Computed values

We ran r2SCAN on LaRhIrGe2 (I-4m2) and found that its single-crystal elastic constant C11 is 244 GPa, its single-crystal elastic constant C12 is 103 GPa, its single-crystal elastic constant C13 is 87.7 GPa, its single-crystal elastic constant C33 is 176 GPa, its single-crystal elastic constant C44 is 86.5 GPa and its single-crystal elastic constant C66 is 106 GPa. When Au6InSn (I4/mmm) is calculated with r2SCAN, the single-crystal elastic constant C11 is 129 GPa, the single-crystal elastic constant C12 is 83.5 GPa, the single-crystal elastic constant C13 is 103 GPa, the single-crystal elastic constant C33 is 223 GPa, the single-crystal elastic constant C44 is 18.7 GPa and the single-crystal elastic constant C66 is 9.1 GPa. We ran r2SCAN+rVV10 on Y4PdTe2Se (P2/m) and found that its single-crystal elastic constant C46 is 17.8 GPa. When Y6AuTe3Se2 (C2/m) is calculated with r2SCAN+rVV10, the single-crystal elastic constant C11 is 118 GPa, the single-crystal elastic constant C12 is 34.2 GPa, the single-crystal elastic constant C13 is 47.5 GPa, the single-crystal elastic constant C22 is 117 GPa, the single-crystal elastic constant C23 is 47.0 GPa and the single-crystal elastic constant C33 is 102 GPa. We ran r2SCAN+U on Na2SrMnV2O8 (P21/c) and found that its single-crystal elastic constant C46 is 1.3 GPa. When C11H23FeN2SSi2 (P-1) is calculated with r2SCAN+rVV10, the single-crystal elastic constant C44 is 4.3 GPa, the single-crystal elastic constant C55 is 6.7 GPa, the single-crystal elastic constant C66 is 4.9 GPa, the single-crystal elastic constant C14 is -0.1 GPa, the single-crystal elastic constant C15 is -0.9 GPa and the single-crystal elastic constant C16 is -2.2 GPa. We ran r2SCAN+rVV10 on K2CeAg2Se4 (C2/m) and found that its single-crystal elastic constant C11 is 71.4 GPa, its single-crystal elastic constant C12 is 19.4 GPa, its single-crystal elastic constant C13 is 21.5 GPa, its single-crystal elastic constant C22 is 74.4 GPa, its single-crystal elastic constant C23 is 21.2 GPa and its single-crystal elastic constant C33 is 52.6 GPa. We ran r2SCAN on HfZrO4 (P21) and found that its single-crystal elastic constant C11 is 402 GPa, its single-crystal elastic constant C12 is 130 GPa, its single-crystal elastic constant C13 is 143 GPa, its single-crystal elastic constant C22 is 394 GPa, its single-crystal elastic constant C23 is 107 GPa and its single-crystal elastic constant C33 is 371 GPa. When Y4ScSe5 (I4/m) is calculated with r2SCAN, the single-crystal elastic constant C11 is 179 GPa, the single-crystal elastic constant C12 is 50.8 GPa, the single-crystal elastic constant C13 is 23.7 GPa, the single-crystal elastic constant C33 is 205 GPa, the single-crystal elastic constant C44 is 18.6 GPa and the single-crystal elastic constant C66 is 43.7 GPa. We ran r2SCAN on Ca3Ag4Al2 (C2/m) and found that its single-crystal elastic constant C46 is -4.9 GPa. When Pd3Ga2S2 (R-3m) is calculated with r2SCAN, the single-crystal elastic constant C11 is 114 GPa, the single-crystal elastic constant C12 is 67.2 GPa, the single-crystal elastic constant C13 is 64.6 GPa, the single-crystal elastic constant C33 is 149 GPa, the single-crystal elastic constant C44 is 34.2 GPa and the single-crystal elastic constant C14 is -9.7 GPa. When Ti4Nb2C3P3 (C2/c) is calculated with r2SCAN, the single-crystal elastic constant C44 is 193 GPa, the single-crystal elastic constant C55 is 193 GPa, the single-crystal elastic constant C66 is 117 GPa, the single-crystal elastic constant C15 is 0.4 GPa, the single-crystal elastic constant C25 is -0.4 GPa and the single-crystal elastic constant C35 is 0.4 GPa.